Simulation summary

With rev-vdW-DF2 with HSE06 band edges, we obtain for a Sn-for-Ge substitution (SnGe) in rutile GeO2 (using elemental reference phases for the atomic chemical potentials) (remark: not checked against measurements) a formation energy (EF = Eg/2) of 0.82 eV and a ground-state defect charge for EF − EV = Eg/2 of 0.00 e.
Calculations on an As-for-C substitution (AsC) in 4H-SiC (Wyckoff 2b, 4 × Si at ⟨d⟩ = 1.88 Å, all Δμ = 0 relative to the elements) with hybrid DFT (HSE06) (remark: not checked against measurements) yield a formation energy (EF = Eg/2) of 3.08 eV, a ground-state defect charge for EF − EV = Eg/2 of 1 e, a formation energy at the VBM for charge state +1 of 1.51 eV and a formation energy at the VBM for charge state 0 of 4.48 eV.
With rev-vdW-DF2 with HSE06 band edges, we obtain for a Co-for-Ga substitution (CoGa) in GaP (using elemental reference phases for the atomic chemical potentials) (remark: not checked against measurements) a formation energy (EF = Eg/2) of 1.23 eV and a ground-state defect charge for EF − EV = Eg/2 of -1 e.
With r2SCAN+rVV10 with HSE06 band edges, we obtain for an interstitial Zn atom (Zn_i) in gamma-InSe [R3m] (using elemental reference phases for the atomic chemical potentials) (remark: a lower state may be missing; not checked against measurements) a formation energy (EF = Eg/2) of 0.99 eV and a ground-state defect charge for EF − EV = Eg/2 of 2 e.
Calculations on an Y-for-Li substitution (YLi) in ferroelectric LiNbO3 [R3c] (using elemental reference phases for the atomic chemical potentials) with r2SCAN with HSE06 band edges (remark: not checked against measurements) yield a formation energy (EF = Eg/2) of -4.82 eV and a ground-state defect charge for EF − EV = Eg/2 of 2 e.
Calculations on an interstitial Au atom (Au_i) in MgO (using elemental reference phases for the atomic chemical potentials) with r2SCAN with HSE06 band edges (remark: a lower state may be missing; not checked against measurements) yield a formation energy (EF = Eg/2) of 10.65 eV and a ground-state defect charge for EF − EV = Eg/2 of 1 e.
Calculations on a Ta-for-Mo substitution (TaMo) in 2H-MoSe2 [P63/mmc] (using elemental reference phases for the atomic chemical potentials) with rev-vdW-DF2 with HSE06 band edges (remark: not checked against measurements) yield a formation energy (EF = Eg/2) of -0.77 eV and a ground-state defect charge for EF − EV = Eg/2 of -1 e.
Calculations on an interstitial Mg atom (Mg_i) in GaAs (using elemental reference phases for the atomic chemical potentials) with r2SCAN with HSE06 band edges (remark: a lower state may be missing; not checked against measurements) yield a formation energy (EF = Eg/2) of 1.26 eV and a ground-state defect charge for EF − EV = Eg/2 of 2 e.
With rev-vdW-DF2 with HSE06 band edges, we obtain for interstitial Cl in α-GeTe [R3m] (with the pure elements as reservoirs) (remark: a lower state may be missing; the guest may have taken a host atom's site; not checked against measurements) a formation energy (EF = Eg/2) of 0.43 eV and a ground-state defect charge for EF − EV = Eg/2 of -1 e.
With r2SCAN with HSE06 band edges, we obtain for an interstitial Zn atom (Zn_i) in LiNbO3-type LiTaO3 (using elemental reference phases for the atomic chemical potentials) (remark: a lower state may be missing; the guest may have taken a host atom's site; not checked against measurements) a formation energy (EF = Eg/2) of -0.94 eV and a ground-state defect charge for EF − EV = Eg/2 of 2 e.
With rev-vdW-DF2 with HSE06 band edges, we obtain for interstitial Ta in h-BN [P63/mmc] (with the pure elements as reservoirs) (remark: a lower state may be missing; not checked against measurements) a formation energy (EF = Eg/2) of 5.66 eV and a ground-state defect charge for EF − EV = Eg/2 of 0.00 e.
Calculations on a Sn-for-Se substitution (SnSe) in alpha-GeSe [Pnma] (using elemental reference phases for the atomic chemical potentials) with rev-vdW-DF2 with HSE06 band edges (remark: not checked against measurements) yield a formation energy (EF = Eg/2) of 1.88 eV and a ground-state defect charge for EF − EV = Eg/2 of 0.00 e.
Calculations on a Cr-for-Cd substitution (CrCd) in cadmoselite (CdSe) (using elemental reference phases for the atomic chemical potentials) with hybrid DFT (HSE06) (remark: a hybrid suits this metal reservoir poorly; not checked against measurements) yield a formation energy (EF = Eg/2) of 0.39 eV, a ground-state defect charge for EF − EV = Eg/2 of 0.00 e, a formation energy at the VBM for charge state +1 of -0.01 eV and a formation energy at the VBM for charge state 0 of 0.39 eV.
Calculations on Sb on Ti's site in anatase TiO2 [I41/amd] (with the pure elements as reservoirs) with hybrid DFT (HSE06) (remark: a hybrid suits this metal reservoir poorly; not checked against measurements) yield a formation energy (EF = Eg/2) of 4.58 eV, a ground-state defect charge for EF − EV = Eg/2 of 1 e and a formation energy at the VBM for charge state +1 of 2.74 eV.
Calculations on an In-for-Zr substitution (InZr) in ZrO2 [Pca21] (using elemental reference phases for the atomic chemical potentials) with r2SCAN with HSE06 band edges (remark: not checked against measurements) yield a formation energy (EF = Eg/2) of 6.09 eV and a ground-state defect charge for EF − EV = Eg/2 of -1 e.
With r2SCAN+rVV10 with HSE06 band edges, we obtain for a Mn-for-W substitution (MnW) in tungstenite (WS2) [P63/mmc] (using elemental reference phases for the atomic chemical potentials) (remark: not checked against measurements) a formation energy (EF = Eg/2) of 1.99 eV and a ground-state defect charge for EF − EV = Eg/2 of 0.00 e.
With r2SCAN+rVV10 with HSE06 band edges, we obtain for a Pt-for-In substitution (PtIn) in InAs (using elemental reference phases for the atomic chemical potentials) (remark: not checked against measurements) a formation energy (EF = Eg/2) of 1.88 eV and a ground-state defect charge for EF − EV = Eg/2 of 1 e.
Calculations on an interstitial Pt atom (Pt_i) in alpha-Si3N4 (using elemental reference phases for the atomic chemical potentials) with hybrid DFT (HSE06) (remark: a lower state may be missing; a hybrid suits this metal reservoir poorly; not checked against measurements) yield a formation energy (EF = Eg/2) of 4.03 eV, a ground-state defect charge for EF − EV = Eg/2 of 0.00 e, a formation energy at the VBM for charge state +2 of 0.72 eV, a formation energy at the VBM for charge state +1 of 1.85 eV, a formation energy at the VBM for charge state 0 of 4.03 eV and a formation energy at the VBM for charge state -2 of 12.96 eV.
Calculations on an interstitial Na atom (Na_i) in 2H-MoS2 [P63/mmc] (using elemental reference phases for the atomic chemical potentials) with rev-vdW-DF2 with HSE06 band edges (remark: a lower state may be missing; not checked against measurements) yield a formation energy (EF = Eg/2) of -0.23 eV and a ground-state defect charge for EF − EV = Eg/2 of 1 e.
Calculations on a Ru-for-Hf substitution (RuHf) in ferroelectric orthorhombic HfO2 (using elemental reference phases for the atomic chemical potentials) with hybrid DFT (HSE06) (remark: a hybrid suits this metal reservoir poorly; not checked against measurements) yield a formation energy (EF = Eg/2) of 8.62 eV, a ground-state defect charge for EF − EV = Eg/2 of -1 e, a formation energy at the VBM for charge state +3 of 6.42 eV, a formation energy at the VBM for charge state +2 of 6.44 eV, a formation energy at the VBM for charge state +1 of 7.08 eV and a formation energy at the VBM for charge state 0 of 8.95 eV.
With rev-vdW-DF2 with HSE06 band edges, we obtain for an interstitial Na atom (Na_i) in GaN (using elemental reference phases for the atomic chemical potentials) (remark: a lower state may be missing; not checked against measurements) a formation energy (EF = Eg/2) of 3.02 eV and a ground-state defect charge for EF − EV = Eg/2 of 1 e.
With hybrid DFT (HSE06), we obtain for a Mo-for-Y substitution (MoY) in bixbyite Y2O3 (Wyckoff 8a site with 6 O neighbours, mean distance 2.28 Å, chemical potentials set to the elemental phases) (remark: a hybrid suits this metal reservoir poorly; not checked against measurements) a formation energy (EF = Eg/2) of 5.22 eV, a ground-state defect charge for EF − EV = Eg/2 of 1 e, a formation energy at the VBM for charge state +3 of -2.04 eV, a formation energy at the VBM for charge state +2 of -0.21 eV, a formation energy at the VBM for charge state +1 of 2.39 eV and a formation energy at the VBM for charge state 0 of 5.62 eV.
With hybrid DFT (HSE06), we obtain for an Y-for-Ti substitution (YTi) in tetragonal BaTiO3 [P4mm] (using elemental reference phases for the atomic chemical potentials) (remark: the perfect host is probably unstable at 0 K; a hybrid suits this metal reservoir poorly; not checked against measurements) a formation energy (EF = Eg/2) of 0.73 eV, a ground-state defect charge for EF − EV = Eg/2 of -1 e, a formation energy at the VBM for charge state 0 of 2.11 eV and a formation energy at the VBM for charge state -1 of 2.41 eV.
With hybrid DFT (HSE06), we obtain for a Na-for-Hf substitution (NaHf) in ordered Hf0.5Zr0.5O2 [Cmmm] (using elemental reference phases for the atomic chemical potentials) (remark: a hybrid suits this metal reservoir poorly; not checked against measurements) a formation energy (EF = Eg/2) of 7.37 eV, a ground-state defect charge for EF − EV = Eg/2 of -3 e, a formation energy at the VBM for charge state +1 of 11.65 eV, a formation energy at the VBM for charge state 0 of 12.21 eV and a formation energy at the VBM for charge state -3 of 15.35 eV.